P substituting for Si at the coincidence interface of Si-terminated CoSi2(111) with bcc Ta(110), 1.22 nm² of interface per solute atom, supercell with 5:8 surface cells, rotation angle 24.7°, in-plane strains in Ta of 0.5% and -1.5% by r2SCAN meta-GGA (remark: not checked against measurements; an idealized interface, with no sites tried inside the Ta) => segregation energy from a substitutional site in bulk CoSi2 (negative if bound) (most stable site) -0.60 eV
Cl substituting for Co at the Σ11 (113)[1-10] symmetric tilt grain boundary in fluorite CoSi2, substituting for Co 3.6 Å from the boundary plane, one solute atom per 0.94 nm² by r2SCAN meta-GGA (remark: not checked against measurements) => segregation energy from a substitutional site in bulk CoSi2 (negative if bound) 0.63 eV
Mn incorporated on the Si sublattice where Si-terminated CoSi2(111) meets Ru(0001) in a coincidence lattice, solute replaces Si, solute–interface distance 0.9 Å, concentration 1 atom per 0.86 nm², surface meshes matched 7:13, azimuthal rotation 5.2°, epitaxial strains in Ru of 2% and 2% by r2SCAN meta-GGA (remark: not checked against measurements; an idealized interface, with no sites tried inside the Ru) => segregation energy from a substitutional site in bulk CoSi2 (negative if bound) 0.73 eV
Si-terminated CoSi2(111)/Si-terminated 3C-SiC(111) coincidence interface with Al on the Co site, A = 1.10 nm² per solute, coincidence lattice of 9:13 surface meshes, azimuthal rotation 13.9°, SiC strained by 1.5% and 1.5% by r2SCAN meta-GGA (remark: not checked against measurements; an idealized interface, with no sites tried inside the SiC) => segregation energy from a substitutional site in bulk CoSi2 (negative if bound) (most stable site) -0.85 eV